We ran optB88-vdW on Ti2NbMoS8 (space group P3m1) (remark: doubtful: it includes the strain energy of another functional's geometry) and found that its formation energy from the elements is -1.22 eV/atom.
When lanthanum oxyselenide (space group P$\bar{3}$m1) (-3% biaxial (0001) strain at constant perpendicular cell length) is calculated with PBEsol, the calculated direct gap E$_{g}$,dir is 2.405 eV.
When w-BN (space group P63mc) (-1.5% biaxial strain in the (0001) plane) is calculated with PBE, the lowest ω$_{opt}$(Γ) (< 0 if imaginary) is 474.9 cm⁻¹.
When HfTi$_{2}$N$_{3}$ (space group I4/mmm) is calculated with PBEsol, the volume per atom is 10.1 A^3/atom.